the gas-phase dissociation BBr3(OMe2) → BBr2(OMe2) + Br; B2GP-PLYP-D3(BJ)//ωB97X-D3(BJ) (remark: not checked against measurements); bond dissociation energy D_0: 4.03 eV
dissociative electron attachment to gas-phase BHCl yielding Cl⁻ and BH; ωB97M-V//ωB97X-D3(BJ) (remark: not checked against measurements); thermochemical reaction threshold ΔE(0 K): 0.81 eV
the gas-phase dissociative electron attachment e⁻ + RuI(CO)2 → Ru(CO)2⁻ + I; r2SCAN-D4//ωB97X-D3(BJ) (remark: not checked against measurements); thermochemical reaction threshold ΔE(0 K): 1.45 eV
aqueous conversion of [ZrF2(OH)3(H2O)]⁻ (octahedral, singlet) to [ZrF2(OH)3(H2O)2]⁻ (pentagonal bipyramidal, singlet), equation balanced using liquid H2O; ωB97M-V/SMD//B3LYP-D4 with 12 explicit outer waters and a learned potential's vibrations (remark: not checked against measurements; unsure by about 10 kJ/mol); standard free energy change ΔG° at 25 °C: 19.0 kJ/mol
OH-terminated amorphous SiO2 (4.1 OH nm⁻²), reaction O-[C3H9Si]* + HfCl4 → O-HfCl3* + [C3H9Si]Cl at a full inhibitor layer of (dimethylamino)trimethylsilane (bound by SiMe3(NMe2) + H* → SiC3H9* + C2H7N; 2.8 per nm²), less one molecule per cell,, 10 Pa gas pressure, 1.45 nm² cell; transition-state theory on rev-vdW-DF2//r2SCAN+rVV10 (remark: not checked against measurements; one patch of a glass that a learned potential made; the slab has a lower form; with estimated vibrations); log10(r_net / s⁻¹) per site at 150 °C, competing reactions neglected: -11.2; log10(r_net / s⁻¹) per site at 250 °C, competing reactions neglected: -9.1; log10(r_net / s⁻¹) per site at 350 °C, competing reactions neglected: -7.7
pristine tungsten (110) substrate, C atom (bonded to 3 H and C) of intact adsorbed MeCHO, coverage 0.88 × 10¹⁴ cm⁻²; r2SCAN ΔSCF on r2SCAN+rVV10 geometries (remark: not checked against measurements); core-level C 1s binding-energy shift (relative to C bonded to 3 H and C in gaseous MeCHO, after adding the adsorbate-free surface's work function): -1.79 eV; initial-state part of the C 1s shift (relative to C bonded to 3 H and C in gaseous MeCHO, after adding the adsorbate-free surface's work function): 0.73 eV; final-state (screening) part of the C 1s shift (relative to C bonded to 3 H and C in gaseous MeCHO, after adding the adsorbate-free surface's work function): -2.52 eV
reaction TiBr4* + SiH3* → TiBr3* + SiH3Br* on Si-terminated TiSi(210) (axes b < c < a); harmonic transition-state theory on optB88-vdW//rev-vdW-DF2 (remark: the same calculation in rev-vdW-DF2 missed its lab check on barriers); log10 of the reverse rate constant in s⁻¹ at 300 °C, per site at unit coverages: 5.7
pristine (111) face of Cu2O, ordered monolayer of C6H6O (R-OH → RO* + H*, R = phenyl, H* on a surface anion), 1-molecule cell, 3.23 molecules/nm²; BEEF-vdW on rev-vdW-DF2 geometries (remark: this kind of calculation missed its lab check; such changes were mostly too negative; a non-stoichiometric surface may be more stable; includes a rearrangement of the surface); change in work function after coating, taken as the vacuum-level step with band bending neglected: -0.06 eV
amorphous Ga2O3, O atom (bonded to 3 Ga at 1.87 to 1.95 Å) (the highest in coupling of 3 such), defect-free, quenched sample 1; HSE06 on r2SCAN geometries (remark: such values missed their lab check; a learned potential made the glass); C_Q(¹⁷O): 6.74 MHz
H-capped silicon (100)-(2×1) surface, one H on each atom of the dimers, tetrakis(dimethylamido)hafnium adsorbed on a full inhibitor layer of butylphosphonic acid (bound by BuPO3H2 + H* → PC4H10O3* + H2; 5.1 per nm²), less one molecule per cell,, 10 Pa gas pressure, 1.18 nm² cell; transition-state theory on optB88-vdW//r2SCAN+rVV10 (remark: not checked against measurements; with estimated vibrations); log10 of the equilibrium site occupancy (fraction of sites) by the intact molecule at 250 °C, neglecting reactions: -6.7
Al2Cu in No. 140, randomly distributed substitutional Al on Cu sites, mean over directions with stationary atoms, defect-to-lattice-site ratio 2.9:100, or 9% of the copper positions; r2SCAN + Kubo-Greenwood on PBEsol geometries (remark: not checked against measurements; the extrapolation to zero broadening is over 20% unsure; may be somewhat high, as the method gives the perfect crystal a resistivity too); residual (zero-temperature) resistivity: 3.4 micro-ohm cm; ratio of residual resistivity ρ_0 to defect content: 1.2 μΩ cm per % of sites
CH3C* decomposition to CH3* and C* over Si/Ti-terminated TiSi2(131) (C54 phase, a < b < c); optB88-vdW//rev-vdW-DF2 (remark: the same calculation in rev-vdW-DF2 missed its lab check; the surface itself rearranges); activation energy from the adsorbed reactant: 1.35 eV
amorphous In-Ga-O with In:Ga = 1:2, O atom (bonded to 3 Ga; 3.81 Å from the defect) (the lower in coupling of 2 such) at an O vacancy holding two H (charge 0; as two H on metals; the missing O was bonded to 4 Ga; nearest metals Ga at 1.6 Å, Ga at 2.1 Å, Ga at 2.3 Å, Ga at 2.3 Å and Ga at 3.2 Å); HSE06 on r2SCAN geometries (remark: such values missed their lab check; a learned potential made the glass); C_Q(¹⁷O): 5.58 MHz
formation of the C2H4⁺/AlF3⁻ ion pair in electron collisions with free AlF3(C2H4) molecules; PBE0-D3(BJ)//ωB97X-D3(BJ) (remark: not checked against measurements); thermochemical reaction threshold ΔE(0 K): 9.88 eV
In + Hg system (two neutral atoms in free space), lowest state found, impact parameter b = 0, vs. E_cm; scalar-relativistic LDA (remark: not checked against measurements); turning-point distance for a collision energy of 1 eV: 2.198 Å; turning-point distance for a collision energy of 3 eV: 2.037 Å; turning-point distance for a collision energy of 10 eV: 1.801 Å; turning-point distance for a collision energy of 30 eV: 1.557 Å; turning-point distance for a collision energy of 100 eV: 1.278 Å; turning-point distance for a collision energy of 300 eV: 1.019 Å
clean (0001) surface of ruthenium, reaction [C5H6O2]H* + MoO2Cl2 → [C5H6O2]MoOCl2(OH)* at a full inhibitor layer of acetylacetone (enol) (bound by Hacac → C5H7O2* + ½ H2; 2.5 per nm²), simulation cell cross-section 1.57 nm²; rev-vdW-DF2//r2SCAN+rVV10 (remark: not checked against measurements); saddle-point energy relative to the isolated reactants: -0.75 eV; reaction energy before product desorption, relative to the separated reactants: -1.93 eV
an isolated pair of neutral V and Xe atoms, lowest electronic state found, spin-unrestricted; scalar-relativistic ωB97M-V (remark: unlike r2SCAN's); difference between the numbers of majority- and minority-spin electrons at 1.6 Å: 3; difference between the numbers of majority- and minority-spin electrons at 1.8 Å: 3; difference between the numbers of majority- and minority-spin electrons at 2 Å: 3; difference between the numbers of majority- and minority-spin electrons at 2.2 Å: 3; difference between the numbers of majority- and minority-spin electrons at 2.4 Å: 3; difference between the numbers of majority- and minority-spin electrons at 2.6 Å: 3
gaseous Mg(tBu)Cl, name: (tert-butyl)chloromagnesium; ωB97X-D3(BJ); central atom–ligand distance d(Mg–C): 2.096 Å; d(Mg–Cl): 2.193 Å; ∠C–Mg–Cl: 179 °
gaseous SiCl3I, 10 Pa mixed with 100 Pa of N2; unimolecular rate theory on PBE0-D3(BJ) (remark: the same calculation in ωB97M-V missed its lab check on main-group rates); upper bound on the total one-step unimolecular decomposition rate constant, as log10(k/s⁻¹), at 100 °C: -24.6; upper bound on the total one-step unimolecular decomposition rate constant, as log10(k/s⁻¹), at 200 °C: -16.4; upper bound on the total one-step unimolecular decomposition rate constant, as log10(k/s⁻¹), at 300 °C: -11.2; upper bound on the total one-step unimolecular decomposition rate constant, as log10(k/s⁻¹), at 400 °C: -7.6; lower bound on decomposition temperature T_dec, defined by a total one-step unimolecular rate of 0.01 s⁻¹: 675 °C
molecular O2 at an interstitial site in a-In-Zn-O (In:Zn atomic ratio 2:1), at a site beside a void where it rests at charge 0 as a triplet O2 molecule, with O bonded to Zn at 2.18 Å, In at 2.62 Å, and O bonded to In at 2.59 Å; HISS (remark: a learned potential made the glass; not checked against measurements, and a related check on crystals missed; one site in one model; includes a lasting rearrangement of the glass); effective electron correlation energy (U): 1.19 eV
pristine (100) surface of TiN, reaction [C5H7O2]* + TiCl4 → Cl* + [C5H7O2]TiCl3* at a full inhibitor layer of acetylacetone (enol) (bound by Hacac → C5H7O2* + ½ H2; 3.4 per nm²), simulation cell cross-section 1.78 nm²; r2SCAN+rVV10 (remark: not checked against measurements; from a constrained structure, not a true saddle; the top may be a constrained point on the way into the layer); saddle-point energy relative to the isolated reactants: 0.60 eV
Si30C10O55H30 supercell representing OSG (SiCOH) with 1 terminal methyl per 3 Si, one He atom; PBE0-D3(BJ) on r2SCAN+rVV10 geometries (remark: not checked against measurements; the glass is a bond-switching model); insertion energy at the most favorable site (from the gas phase, negative when bound, median across 5 cells): -0.05 eV
Al at the Σ5 (210)[001] symmetric tilt grain boundary in fcc Ir, most stable site, one solute atom per 0.83 nm²; r²SCAN; shortest Al–Ir interatomic distance involving the solute: 2.39 Å; QTAIM charge of the Al solute: 2.26 e; aluminum solute atomic volume from Voronoi analysis: 14.8 Å^3
polar orthorhombic Hf0.5Zr0.5O2 (space group Pca2₁), (001) film, -3% epitaxial strain, one Hf16Zr16O64 SQS supercell; LDA (remark: not checked against measurements); ⟨ε^S⟩, static relative permittivity: 21.0; low-frequency dielectric constant along the growth direction at constant strain: 22.3; mean electronic dielectric constant: 5.36; ε_11^S (static, a = long axis): 18.4; clamped static relative permittivity along b: 22.2; ε_c at fixed strain (static, polar axis): 22.3